Computed values

formula & space group & functional & result \\
\hline
ZnGa₂SnAs₂P₂ & C2 & r2SCAN+rVV10 & effective static dielectric constant seen by a point charge 13.1 \\
ordered Mg₀.₇₅Cd₀.₂₅VF₄ & Cmm2 & r2SCAN+U & formation energy per atom -3.2 eV per atom \\